Calculations on ZnTeO₃ (Pnma) with HSE06 hybrid DFT yield a density of 6.491 g/cm³, a mean distance to the nearest neighbour of 1.931 Å, a lattice constant a of 5.994 Å, a lattice constant b of 7.586 Å, a lattice constant c of 5.423 Å and a mean distance from Zn to its 6 nearest neighbours of 2.187 Å. When ZnTeO3 (Pbca) is measured, the density is 5.31 g/cm³ (experimental, not X-ray density).